According to HSE06, Al7Ag2La3 in R-3m has a density of states within about 0.4 eV of the Fermi level of 0.331 states/eV per atom. At the HSE06 level, a neutral N_{i} center in ZnIr3W2 in P4/mmm (24-atom host supercell) shows a density of states within about 0.4 eV of the Fermi level of 0.339 states/eV per atom.